DFT results

cleavage of Si₃H₈* into SiH₃SiH₂SiH₂* and H* on CoSi(100) with Co/Si termination and 1.9 preadsorbed EtCp per nm², in-plane cell area 1.56 nm²
functional: rev-vdW-DF2
remark: this method missed its lab check on clean surfaces' barriers; the barrier may be too low, as DFT didn't follow the whole path
reverse reaction barrier with respect to separately adsorbed products: 1.06 eV
transition-state energy referenced to the vapour-phase reactant: -2.43 eV

interstitial Mo in amorphous La₂Si₂O₇, defect charge +3, energetically preferred site of each cell, arithmetic mean over cells
functional: r2SCAN meta-GGA
remark: this method missed its lab check; a learned potential made the glass
first-neighbour distance of the Mo atom: 1.84 Å

cubic C (Fd-3m, #227), substitutional zinc, spin magnetic moments of 3 and 2 μB in charge states +1 and 0, respectively
functional: DD-r²SCAN
remark: the spin is unsure; such values missed their lab check
vertical optical emission energy, conduction band to defect, charge +1 before capture: 4.29 eV
vertical photoionization energy for electron emission from charge state 0: 4.69 eV
vertical emission energy for recombination of a valence band hole with the defect in charge state 0: 0.90 eV
E_opt (vertical), hole photoionization to the valence band from charge +1: 1.30 eV

reaction SiH3CH3* → SiH2CH3* + H* on Si-terminated IrSi(011) (axes b < a < c) precovered with 4.4 PF3 per nm², in-plane cell area 1.57 nm²
functional: rev-vdW-DF2
remark: this method missed its lab check on clean surfaces' barriers
forward barrier E_a,fwd, referenced to the adsorbed reactant: 0.18 eV
reverse reaction barrier with respect to separately adsorbed products: 0.82 eV

Fe in the symmetric tilt Σ3(112)/[1-10] GB of fcc Cu, solute at its minimum-energy site, area per solute 0.63 nm²
functional: r2SCAN meta-GGA
distance between the iron solute and its closest copper neighbor: 2.48 Å
Bader charge on the Fe solute atom: 0.45 e
atomic magnetic moment of the Fe solute, Hirshfeld partitioning: 2.98 μB
Voronoi volume of the Fe solute: 12.2 Å^3

hexagonal NNb (P-6m2, #187), tantalum diffusing by the vacancy mechanism, occupying the Nb lattice site, associated with a missing Nb atom
functional: PBEsol on r²SCAN geometries
remark: not checked against measurements
solute–vacancy binding enthalpy at 0 K (positive when the pair is bound): 0.01 eV

2H-AlN, carbon at the nitrogen position paired with carbon at the nitrogen position, most stable geometry for each charge state
functional: HSE06 hybrid DFT
remark: the spin is unsure; not checked against measurements
change in defect formation energy at -1.5% volumetric strain under hydrostatic deformation, charge state +2, Fermi level at the VBM: 230 meV
change in defect formation energy at +1.5% volumetric strain under hydrostatic deformation, charge state +2, Fermi level at the VBM: -231 meV
change in defect formation energy at -2% biaxial strain in the (001) plane for charge state +2, with the Fermi level at the VBM: 109 meV
change in defect formation energy at +2% biaxial strain in the (001) plane for charge state +2, with the Fermi level at the VBM: -213 meV
change in defect formation energy at -1% strain under uniaxial stress along [100] for charge state +2, most favorable orientation, Fermi level at the VBM: -16 meV
change in defect formation energy at +1% strain under uniaxial stress along [100] for charge state +2, most favorable orientation, Fermi level at the VBM: -45 meV

clean NiAl(110) surface, Nb atom (bonded to 5 Cl, and to Ni of the surface) of intact adsorbed NbCl5, adsorbate coverage of 1.08 per nm²
functional: r²SCAN on r²SCAN+rVV10 geometries
ground-state Bader charge of Nb: 1.87 e
Bader atomic charge q(Nb) in the core-hole final state, hole charge counted: 1.47 e
ground-state local spin moment of Nb: 0.86 μB
local spin moment of Nb in the presence of the core hole: 1.84 μB
change in adsorbate Bader electron population from the ground state to the core-hole state (overestimates electron transfer): 1.26

rutile GeO2 (P42/mnm), Sc on Ge's site, charge 0, spin 1/2, about Cs symmetry, nucleus: Ge with 6 O at 1.81 to 1.95 Å, 1.95 Å from the atom with the most spin
functional: r²SCAN on HSE06 geometries
remark: the isotropic part lacks core polarization
⁷³Ge isotropic HF parameter a: 6.94 MHz
anisotropic ⁷³Ge hyperfine coupling constant b (A∥ = a + 2b): 0.18 MHz

aqueous reaction Si(CH3)2(OSiH3)(C(CH3)3) + H2O → Si(OH)(CH3)2(C(CH3)3) + SiH3(OH), un-ionized molecules at 1 M in pure water, without explicit solvation
functional: r²SCAN-D4/SMD//B3LYP-D4
remark: checked against only a few measurements
G(products) − G(reactants) at 25 °C: 7.3 kJ/mol

zircon-type HfO₄Si, titanium at the hafnium position paired with lanthanum at the hafnium position, charge +1, spin 1, about C1 symmetry, nucleus: La with 8 O at 2.31 to 2.46 Å, part of the defect, 4.83 Å from the atom with the most spin
functional: r²SCAN on HSE06 geometries
remark: the isotropic part lacks core polarization
¹³⁹La isotropic hyperfine coupling constant: 16.7 MHz
b(¹³⁹La) (A∥ = a_iso + 2b): -5.43 MHz

amorphous ZrO2 on amorphous Al2O3, O atom (bonded to 4 Zr at 2.11 to 2.36 Å; 2.2 Å from the defect's centre; 5.9 Å into the amorphous ZrO2 from the interface) at an O vacancy (charge +1; spin moment 1 μB; 5.6 Å into the amorphous ZrO2 from the interface) in a stack
functional: r²SCAN ΔSCF on HSE06 geometries
remark: atoms' shifts narrowly missed their lab check; one small model of the interface; the mean of any spin-split line; includes a wider rearrangement of the stack
O 1s core-level shift relative to the same atom in the defect-free structure: 0.11 eV

α-quartz O₂Si, potassium interstitial paired with carbon at the silicon position, charge 0, spin 1/2, about C1 symmetry, nucleus: Si with 4 O at 1.60 to 1.62 Å, 2.86 Å from the atom with the most spin
functional: PBEsol on HSE06 geometries
remark: the isotropic part lacks core polarization
isotropic ²⁹Si hyperfine parameter A_iso: -48.6 MHz
silicon-29 dipolar hyperfine coupling constant (A∥ − A_iso)/2: -3.43 MHz

[Hf(HPO₄)(H₂PO₄)(OH)(H₂O)₃] = [Hf(HPO₄)₂(OH)(H₂O)₂]⁻ + H₂O + H⁺ in water, ligand, in any protonation state: phosphate
functional: PBE0-D3(BJ)/SMD//B3LYP-D4 with no outer waters and a literature proton hydration energy
remark: the same calculation in ωB97M-V/SMD missed its lab check; the method's mean absolute error on like measurements is 4.1 log units
dissociation constant (pKa, 25 °C): 2.2

W (Pm-3n), C trapped at a vacancy, the lowest of the inequivalent W sites, vacancies in equilibrium, under 1 bar each of CH4 and H2, if no compound forms
functional: r2SCAN meta-GGA
remark: not checked against measurements
base-10 logarithm of the solid solubility of carbon at 100 °C in atoms per matrix atom: -59.1
base-10 logarithm of the solid solubility of carbon at 400 °C in atoms per matrix atom: -30.0
base-10 logarithm of the solid solubility of carbon at 800 °C in atoms per matrix atom: -16.3

rhombohedral GeTe (R3m, #160), polar rhombohedral structure, shear along [-12-10] on (10-11), other stresses fully relaxed
functional: r2SCAN meta-GGA
minimum Ge–Te distance at maximum stress among atoms that are neighbors in the unstrained crystal: 2.77 Å
longest Ge-Te distance at maximum stress among pairs that are neighbours in the undeformed lattice: 3.35 Å

the reaction Ti(N(CH3)2)3(Cp)* → Ti(CH3NCH2)(N(CH3)2)2(Cp)* + H* on Si-terminated C54-TiSi2(111) precovered with 17.6 Ti per nm², 1.82 nm² cell
functional: harmonic transition-state theory on RPBE//rev-vdW-DF2
remark: the program warned about an electronic state; may be too fast, as any rise to the separated fragments isn't counted
log10 of the reactive sticking coefficient at 300 °C: -2.2

single Ni atom adsorbed on Ru(0001) at a biaxial strain of −3%
functional: transition-state theory on PBEsol with r²SCAN+rVV10's prefactor
remark: not checked against measurements
rate constant k_hop(25 °C) per path, easiest direction: 1.3e+09 s⁻¹
rate constant k_hop(100 °C) per path, easiest direction: 6.6e+09 s⁻¹
rate constant k_hop(250 °C) per path, easiest direction: 4.1e+10 s⁻¹
rate constant k_hop(400 °C) per path, easiest direction: 1.1e+11 s⁻¹

bare 4H-SiC(11-20), C atom (in C2H5; bonded to 2 H and C, and to Si of the surface) of reacted ZnEt2 (split into C2H5Zn (on C and Si) and C2H5 (on Si)), adsorbate coverage of 0.93 per nm²
functional: r²SCAN ΔSCF on r²SCAN+rVV10 geometries
remark: its lab check passed, but had no case like this; other products may be lower
C 1s BE (vs. E_vac of the adsorbate-free surface, one-point calibration to experiment): 289.01 eV
C 1s core-level shift with respect to the substrate line: 1.20 eV
initial-state C 1s chemical shift referenced to the substrate signal: 0.10 eV
C 1s core-level shift from the substrate line (final-state part only): 1.10 eV

InN(0001) with adsorbed H, reaction NH3(g) + H* → NH2* + H2(g) (exchange with a surface group; the molecule's H atom bonds to the surface group's H atom, and the rest of the molecule stays on the surface) at a surface In atom, 0.75 ML H coverage, 1.30 nm² surface cell
functional: HSE06-D3(BJ)//r²SCAN+rVV10
remark: not checked against measurements
reactant adsorption energy (negative if bound): -1.64 eV
reaction energy from separated reactants to separated products: -0.40 eV
reaction energy from separated reactants to adsorbed products, before desorption: -0.49 eV
E_des (product): 0.09 eV

CH₃N(CH₂)CH₂* → CH₂N(CH₂)CH₂* + H* on Pt(111)
functional: rev-vdW-DF2
remark: not checked against measurements
reaction energy for separately adsorbed reactants and products: -0.32 eV

diamond cubic Si (Fd-3m), Pt on Si's site next to Sb on Si's site, charge +1, atom: Sb with 3 Si at 2.50 to 2.56 Å and 1 Pt at 2.55 Å, part of the defect
functional: PBEsol ΔSCF on r²SCAN geometries
remark: such values missed their lab check, which had only other elements; one k-point can split like atoms by about 0.3 eV
Sb 3d binding energy minus that of antimony substituting for silicon in charge state +1: -0.50 eV

inward migration of B at the ScSi(010) surface with Sc termination, c < a < b setting, B at 1.7 nm⁻², most stable surface site → most stable subsurface site ≤ 2.15 Å deep
functional: BEEF-vdW + harmonic transition-state theory on rescaled rev-vdW-DF2 geometries and vibrations
remark: not checked against measurements
rate constant at 200 °C expressed as log₁₀(k/s⁻¹): 5.9
rate constant at 300 °C expressed as log₁₀(k/s⁻¹): 7.0
rate constant at 400 °C expressed as log₁₀(k/s⁻¹): 7.8

a single O adatom on bare WC(0001), ending in W
functional: r²SCAN+rVV10
remark: this method missed its lab check on barriers
lowest-barrier direction's hop activation energy: 1.053 eV